Calculated properties

When Y8CuGa2 [C2/m, no. 12] is calculated with r2SCAN meta-GGA, the elastic constant (C11) is 72.6 GPa, the elastic constant (C12) is 36.2 GPa, the elastic constant (C13) is 40.2 GPa, the elastic constant (C22) is 87.3 GPa, the elastic constant (C23) is 39.1 GPa and the elastic constant (C33) is 69.4 GPa.
We ran r2SCAN meta-GGA on BaPd2Ga2 [C2/c] and found that its elastic constant (C11) is 83.3 GPa, its elastic constant (C12) is 57.3 GPa, its elastic constant (C13) is 45.6 GPa, its elastic constant (C22) is 97.1 GPa, its elastic constant (C23) is 59.4 GPa and its elastic constant (C33) is 105 GPa.
When TiV2AuN [P4/mmm] is calculated with r2SCAN meta-GGA, the resistivity times mean free path along worst axis is 23.0 ×10⁻¹⁶ Ω m².
When YAg2Zn9 [R-3m, no. 166] is calculated with r2SCAN meta-GGA (remark: metallic, and in good metals electrons carry most of the heat), the bulk over shear modulus is 2.18, the longitudinal sound speed is 4.34 km/s, the transverse sound speed is 2.32 km/s, the mean sound speed is 2.59 km/s, the Debye temperature is 307 K and the minimum lattice thermal conductivity is 0.79 W/(m K).
When Zn2SnSiN4 [Pmn2_1, no. 31] is calculated with r2SCAN meta-GGA, the gap slope with pressure is 28.0 meV/GPa, the calculated gap slope with log volume is -5.09 eV, the calculated least direct gap slope with log volume is -5.09 eV and the hydrostatic bulk modulus is 182 GPa.
We ran r2SCAN+rVV10 on SrBr2 [Pnma] and found that its hole mass (along c) is 1.6 m_e, its hole mass (along a) is 2.5 m_e and its hole mass (along b) is 2.5 m_e.
When LaZn3Ga4 [P4/mmm] is calculated with r2SCAN meta-GGA, the interband ε2 (3 eV) is 19 and the interband ε2 (5 eV) is 4.7.
When the 119Sn Mössbauer spectrum of CaIn12Sn6 [R-3, no. 148] is calculated with r2SCAN meta-GGA, the isomer shift against CaSnO3 or SnO2 (Sn) is 2.53 mm/s, the quadrupole splitting (Sn) is -0.98 mm/s, the field gradient Vzz (Sn) is 11.6 ×10²¹ V/m² and the field gradient's asymmetry (Sn) is 0.37.
We ran r2SCAN meta-GGA on Ba4SrIn5Sn [P-6m2, no. 187] and found that its resistivity times mean free path along worst axis is 81.4 ×10⁻¹⁶ Ω m².
We ran r2SCAN+rVV10 on C3H3F3LiNO3S [P21/c] and found that its mean Bader charge (Li) is 0.91 e, its mean Bader charge (C) is 0.97 e, its mean Bader charge (O) is -1.42 e, its mean Bader charge (N) is -1.40 e, its mean Bader charge (H) is 0.12 e and its mean Bader charge (S) is 3.51 e.
When CsGeSbBr6 [P312] is calculated with r2SCAN+rVV10, the distance to the next valence band is 0.09 eV.
When Zr4VFe5 [P4/mmm, no. 123] is calculated with r2SCAN meta-GGA, the permittivity at 633 nm (ε1) is 0.97 and the permittivity at 633 nm (ε2) is 23.
We ran r2SCAN+U shifted to the HSE06 gap on CuFeV2O7 [C2, no. 5] and found that its refractive index at long wavelengths is 2.72, its electronic permittivity is 7.40, its refractive index at 589 nm is 2.83, its birefringence at long wavelengths is 0.619, its birefringence at 589 nm is 0.848 and its onset of direct absorption at 1 per μm is 1.39 eV.
When C15H15O2RuS [P-1, no. 2] is calculated with r2SCAN+rVV10, the energy above hull is 181 meV/atom, the cohesive energy is 5.03 eV/atom and the density is 1.80 g/cm³.
When Ba2CeGaS5 [Cmc2_1, no. 36] is calculated with r2SCAN+rVV10, the hole mass (along a) is 23 m_e.
We ran r2SCAN meta-GGA on HfNi15Al4 [P4/mmm, no. 123] and found that its site moments (Hf) is -0.04 μB.